Calculated properties

Task: estimate the r²SCAN result for intermetallic Cu4Au3Zn (space group No. 71).
Answer: 11 component of the elastic stiffness tensor in Voigt notation 173 GPa, 12 component of the elastic stiffness tensor in Voigt notation 140 GPa, 13 component of the elastic stiffness tensor in Voigt notation 134 GPa, 22 component of the elastic stiffness tensor in Voigt notation 200 GPa, 23 component of the elastic stiffness tensor in Voigt notation 131 GPa and 33 component of the elastic stiffness tensor in Voigt notation 192 GPa

Task: estimate the r²SCAN result for RhIrIn2 (space group Fm-3m).
Answer: V/N 17 Å^3/atom

Task: estimate the r²SCAN result for ZrNiRhCu (space group Pmmm).
Answer: volume-specific absorption cross-section σ_abs/V of a small sphere in H₂O (400–700 nm) 7.8 μm²/μm³ and volume-specific absorption cross-section σ_abs/V of a small sphere in H₂O (700–1350 nm) 1.7 μm²/μm³

Task: estimate the r²SCAN+rVV10 result for 121Sb Mössbauer spectroscopy of cesium rubidium gold antimonide (Cs3RbAu2Sb2) (space group No. 6).
Answer: mean isomer shift δ with respect to InSb 0.92 mm/s